Computed values

compound; method; remark; result
formation of cyclo[CCHCHCHCH]* and H* from a chemisorbed Cp ligand on Mo(321); harmonic transition-state theory on rev-vdW-DF2; this method missed its lab check on barriers; "log10 of the forward rate constant in s⁻¹ (200 °C) 6.9; log10 of the forward rate constant in s⁻¹ (300 °C) 8.0; log10 of the forward rate constant in s⁻¹ (400 °C) 8.7; log10 of the backward rate constant in s⁻¹ (300 °C, per site at unit coverages) 5.0"
loss of one H atom from adsorbed HCOOH to the Ru(10-15) surface, leaving COOH* and H*; harmonic transition-state theory on rev-vdW-DF2; "this method missed its lab check on barriers; the saddle is mainly another motion than the bond's breaking"; "log10 of the forward rate constant in s⁻¹ (200 °C) 11.6; log10 of the forward rate constant in s⁻¹ (300 °C) 11.9; log10 of the forward rate constant in s⁻¹ (400 °C) 12.1; log10 of the backward rate constant in s⁻¹ (300 °C, per site at unit coverages) 5.8; log10 of the reaction probability per collision from the gas (300 °C) 0.0"